Computed values

IrCoGe (space group P4/nmm) by PET-OMat-S (machine-learned potential) -> bulk modulus 211 GPa
MgHfZr (space group P2/m), (1,1) superlattice by DFT (PBEsol) -> bulk modulus 76 GPa